First-principles data

When Mn2AsP2 in P63/mmc is calculated with LDA, the density of states within about 0.2 eV of the Fermi level is 0.726 states/eV per atom.
We ran PBEsol on V2WMo2C5 in R-3m and found that its density is 9.253 g/cm³, its mean distance to the nearest neighbour is 2.113 Å, its lattice constant a is 3.003 Å, its lattice constant c is 37.06 Å and its mean distance from the Mo site to its 6 nearest neighbours is 2.161 Å.
We ran r²SCAN on Ga2AlP3 in P3m1 and found that its formation energy is -0.60 eV/atom.
When NbSnS2Se2 in Cm (+5.4% shear, axes [010] and [100]) is calculated with LDA, the calculated band gap is 0.00 eV.